First-principles data

formula, space group, case, functional, remark, result
hexagonal BiCsO3(10-10) slab, "P63/mmc, hexagonal", -, r2SCAN+rVV10, -, surface formation energy 0.2 J/m²
monoclinic AuBiPb2S4, "Cm, monoclinic", -, HSE06, -, theoretical lowest direct bandgap 1.48 eV
monoclinic AlInZnO4, "P2/m, monoclinic", -, r²SCAN, -, ΔH_f -2.3 eV per atom
orthorhombic TcWSiP, "Pmm2, orthorhombic", -, r²SCAN, -, B_0 237 GPa
tetragonal Ga5CsSb6, "P42/nnm, tetragonal", -, r2SCAN+rVV10, -, B_0 38 GPa
orthorhombic CoRe3W, "Amm2, orthorhombic", "gap: HSE06, wavelength: 365, period: 100, width: 30, height: 150", "Meep, on r2SCAN", -, WGP ER (λ = 365 nm) 41.3 dB; transmittance of the wire-grid polariser at a wavelength of 365 nm 64 %
MgTa9MoGa, P3c1, (0001) surface, r²SCAN, -, surface formation energy 2.3 J/m²
triclinic Ni2NaKO4, "P1, triclinic", temperature: 300, "Boltzmann equation in PET-OMat, on a structure that the potential relaxed and DFT didn't", -, "direction-averaged lattice thermal conductivity at 300 K from the phonon BTE with a machine-learning interatomic potential 1.77 W/(m·K); κ_L along the highest-κ_L direction (BTE, MLIP, 300 K) 3.67 W/(m·K); κ_L along the lowest-κ direction at 300 K (MLIP, BTE) 0.51 W/(m·K); lattice thermal conductivity anisotropy ratio κ_max/κ_min at 300 K (BTE, machine-learned potential) 7.24; mean phonon thermal conductivity κ_ph at 300 K for isotopically pure material (Boltzmann transport, machine-learned force field) 1.78 W/(m·K); average phonon linewidth-to-frequency ratio at 300 K from the Boltzmann transport equation with a machine-learned interatomic potential 3.90 %"
orthorhombic TcMo2VU8(001) slab, "Imm2, orthorhombic", -, r2SCAN+rVV10, -, surface formation energy 2.6 J/m²
tetragonal Ga2Te5(100) slab, "I4/m, tetragonal", -, r2SCAN+rVV10, -, surface formation energy 0.3 J/m²
rhombohedral Ta2Au3Cu3Se8, "R3m, rhombohedral", -, "derived from AMSET without the carriers' screening of phonons (r2SCAN's bands fitted to HSE06's, with spin-orbit coupling), and from the phonons' Boltzmann equation (r2SCAN)", -, "dimensionless figure of merit at 600 K, optimized over hole concentration, with the phonon thermal conductivity scaled from 300 K 1.11"
Mn3GeO8, Pmmm, -, HSE06, -, theoretical band gap 1.7 eV
TlCu2SbS4, P3121, -, HSE06, -, magnetization M 0.0 μB per atom
tetragonal AlSi2(103) slab, "I41/amd, tetragonal", -, r²SCAN, -, surface formation energy 0.7 J/m²
Rb3C6F2, P-3m1, -, r²SCAN, -, spectral width of the transparent region above the lowest plasmon frequency 1.28 eV; width of the photon-energy range with indefinite permittivity 1.15 eV; chroma 85; L* 64; CIELAB red–green component 19; CIE 1976 colour parameter b* 83
monoclinic DySi3O, "P21/m, monoclinic", -, HSE06, 4f levels left out, theoretical band gap 1.3 eV